dissociation step *(CH3)3CNH → *CH3C(CH3)NH + *CH3 on the (100) facet of TiN terminated by both N and Ti
functional: RPBE//rev-vdW-DF2
remark: not checked against measurements
energy change of the surface reaction, each species adsorbed on its own: 0.56 eV

bond cleavage in TaCl3* yielding TaCl2* + Cl* on ε-TaN(10-11) terminated by N atoms
functional: RPBE//rev-vdW-DF2
remark: this method puts whole depositions too far uphill; may be bound too weakly, as this method favours another spin
energy change of the surface reaction, each species adsorbed on its own: -0.56 eV

the reaction MoCl4* + SiH3* → MoCl3* + SiH3Cl* on Mo(110)
functional: optB88-vdW//rev-vdW-DF2
remark: this method puts whole depositions too far uphill
energy change of the surface reaction, each species adsorbed on its own: 1.24 eV

clean (100) facet of Cu, reaction H2 → H* + H*, 1.01 nm² supercell
functional: r2SCAN+rVV10
remark: not checked against measurements
adsorbed-product state energy with respect to the isolated reactants: -0.64 eV

α-cristobalite SiO2(101) terminated by 4.9 non-geminal single silanol groups per nm², reaction O-Hf(OEt)3* → O-Hf(OH)(OEt)2* + CH2=CH2 (alkene elimination; following O-H* + Hf(OEt)4 → O-Hf(OEt)3* + EtOH; the grafted Hf is bonded to one O and one OH of the surface), 1.63 nm² surface cell
functional: ωB97M-V//r2SCAN+rVV10
remark: not checked against measurements
reaction energy to the separated products: 0.85 eV
reaction energy to infinitely separated products (best site among those sampled): 0.80 eV
reaction energy with products still adsorbed: 0.53 eV
desorption energy of the volatile product: 0.32 eV

β-Si3N4(0001) with 6.0 NH2 and 6.0 NH per nm², reaction N-H* + N-Si(SiCl3)Cl2* → (N)2Si(SiCl3)Cl* + HCl (later ligand exchange; following N-H* + Si2Cl6 → N-Si(SiCl3)Cl2* + HCl; the grafted Si is bonded to one NH of the surface; SiCl3 = trichlorosilyl), 1.50 nm² cell
functional: rev-vdW-DF2//r2SCAN+rVV10
remark: not checked against measurements; may be largely strain; other bonds change too
reaction energy to the separated products: 1.76 eV
reaction energy with products still adsorbed: 0.72 eV
desorption energy of the volatile product: 1.03 eV

otherwise H-covered Si(001)-2×1, reaction I* + H* → HI(g) (recombinative desorption) at neighbouring atoms of two dimers in one row (Ge-I and Ge-H), 2.36 nm² cell
functional: rev-vdW-DF2//r2SCAN+rVV10
remark: not checked against measurements
reaction energy to the separated products: 2.55 eV

cyclo[C(CH2CH3)(SiCl2)CHCHCHCH](ads) → cyclo[C(CH2CH3)(SiCl)CHCHCHCH](ads) + Cl(ads) over Si-terminated CoSi2 (111)
functional: r2SCAN+rVV10//rev-vdW-DF2
remark: not checked against measurements
energy change of the surface reaction, each species adsorbed on its own: 0.07 eV

CHC* → CH* + C* on Al-terminated γ-TiAl(110)
functional: RPBE//rev-vdW-DF2
remark: not checked against measurements
energy change of the surface reaction, each species adsorbed on its own: -0.04 eV

the reaction SiFI* → SiF* + I* on Si-terminated C54-TiSi2(111)
functional: RPBE//rev-vdW-DF2
remark: not checked against measurements
energy change of the surface reaction, each species adsorbed on its own: 0.05 eV

clean (0001) facet of Ru, reaction Mo(MeCp)(CO)2(NO) → Mo(MeCp)(CO)2* + NO* (Mo(MeCp)(CO)2(NO) = dicarbonyl(methylcyclopentadienyl)(nitrosyl)molybdenum), 1.01 nm² supercell
functional: optB88-vdW//r2SCAN+rVV10
remark: not checked against measurements
adsorbed-product state energy with respect to the isolated reactants: -3.64 eV

CH3CCC(CH3)O* → CH3CCCCH3* + O* on the Al-terminated RuAl(100) surface
functional: rev-vdW-DF2
remark: not checked against measurements
energy change of the surface reaction, each species adsorbed on its own: -0.25 eV

formation of SiI* and Me-amd* from SiIN(C(CH3)(NCH3))(CH3)* on the Ni-terminated (100) facet of δ-Ni2Si (indexed with b < a < c), Me-amd: N,N'-dimethylacetamidinate
functional: rev-vdW-DF2
remark: not checked against measurements; an adsorbate has partly split; a bond is so stretched that an adsorbate may be little more than its pieces
energy change of the surface reaction, each species adsorbed on its own: 0.15 eV

Cl-covered Si(111), reaction Si2H6(g) + Cl* → SiH3* + SiH3Cl(g) (exchange with a surface group; the two bonds swap partners) at a surface Si atom, 1.15 nm² cell
functional: r2SCAN+rVV10
remark: not checked against measurements
overall reaction energy ΔE (isolated reactants → isolated products): -0.27 eV

decomposition step of surface-bound cyclic C(CH3)CH2CH2CH2CH2 to cyclic C(CH3)CH2CH2CH2CH plus adsorbed H on Pt(111)
functional: optB88-vdW//rev-vdW-DF2
remark: not checked against measurements
energy change of the surface reaction, each species adsorbed on its own: -0.33 eV

stepped (0001) surface of 4H-SiC (bilayer step height), all other surface sites capped by H, reaction F* + H* → HF(g) (recombinative desorption) at an atom of a step's edge and a top atom bonded to it (C-F and Si-H), 2.62 nm² surface cell
functional: RPBE//r2SCAN+rVV10
remark: not checked against measurements
reaction energy to the separated products: 0.95 eV
reaction energy with products still adsorbed: 0.58 eV
desorption energy of the volatile product: 0.37 eV